* a C vacancy near the interface of SiO2 on 4H-SiC(1-100), 5.6 Å into the 4H-SiC from interface 2, at a site bonded to 4 Si: HSE (remark: one site in one model; this method missed its lab check) isotropic HFCC (29Si) of the atom with the largest spin population, charge state +1 -175.4 MHz
* a regular Si-Si bond with added H and NH2 near the interface of nitrided SiO2 on Si(001), 1.2 Å into the Si from interface 1: HSE (remark: one site in one model; this method missed its lab check) isotropic HFCC (29Si) of the atom with the largest spin population, charge state +1 -138.6 MHz